{"formula": "bare Cu(111)", "case": "reaction [C2H3O2]* + HfCp(NMe2)3 → NMe2* + [C2H3O2]Hf(C5H5)(NMe2)2* (HfCp(NMe2)3 = (cyclopentadienyl)tris(dimethylamido)hafnium) at a full inhibitor layer of acetic acid (bound by AcOH → C2H3O2* + ½ H2; 6.7 per nm²), 1.48 nm² cell", "xc": "rev-vdW-DF2//r2SCAN+rVV10", "remark": "not checked against measurements; a surface atom is drawn up, over an unknown barrier; from a constrained structure, not a true saddle", "transition-state energy (relative to the separated reactants) [eV]": 2.16, "activation barrier (from the adsorbed state) [eV]": 2.66}
{"formula": "amorphous Si3N4 film surface with NH2 and NH site densities of 4.3 and 4.3 nm⁻², respectively", "case": "reaction Mo(CO)6 → Mo(CO)5* + CO at a full inhibitor layer of trichloro(propyl)silane (bound by Si(nPr)Cl3 + H* → SiC3H7Cl2* + HCl; 2.6 per nm²), less one molecule per cell,, simulation cell cross-section 1.16 nm²", "xc": "HSE06-D3(BJ)//r2SCAN+rVV10", "remark": "not checked against measurements; its edge-sharing tetrahedra may be unusually reactive; one patch of a glass that a learned potential made; the slab has a lower form", "transition-state energy (relative to the separated reactants) [eV]": 1.33, "activation barrier (from the adsorbed state) [eV]": 1.91, "shift of the transition-state energy by the inhibitor (inhibited less uninhibited surface, each at its best site) [eV]": 0.85, "reaction energy (from the separated reactants to the adsorbed products) [eV]": 0.67, "reaction energy (from the separated reactants to the separated products) [eV]": 0.81}
{"formula": "a-Al2O3 with an OH site density of 7.2 sites/nm²", "case": "reaction [C5H7O2]* + Hf(NMe2)4 → NMe2* + [C5H7O2]Hf(NMe2)3* (Hf(NMe2)4 = tetrakis(dimethylamido)hafnium) at a full inhibitor layer of acetylacetone (enol) (bound by Hacac + OH* → C5H7O2* + H2O; 3.6 per nm²), simulation cell cross-section 1.11 nm²", "xc": "rev-vdW-DF2//r2SCAN+rVV10", "remark": "not checked against measurements; a higher saddle may lie on the way; from a constrained structure, not a true saddle; one patch of a glass that a learned potential made; the slab has a lower form", "transition-state energy (relative to the separated reactants) [eV]": 1.05, "activation barrier (from the adsorbed state) [eV]": 1.63}
{"formula": "methylated a-SiO2 representing SiOCH, with surface densities of 2.8 nm⁻² for Si-CH3 and 1.4 nm⁻² for OH", "case": "reaction [C7H5O2]* + Ru(tmm)(CO)3 → [C7H5O2]Ru(tmm)(CO)2* + CO (Ru(tmm)(CO)3 = tricarbonyl(trimethylenemethane)ruthenium) at a full inhibitor layer of benzoic acid (bound by PhCOOH + OH* → C7H5O2* + H2O; 0.7 per nm²), simulation cell cross-section 1.45 nm²", "xc": "r2SCAN+rVV10", "remark": "not checked against measurements; an unconfirmed saddle; one patch of a glass that a learned potential made; the slab may have a lower form", "transition-state energy (relative to the separated reactants) [eV]": 1.35, "activation barrier (from the adsorbed state) [eV]": 1.95}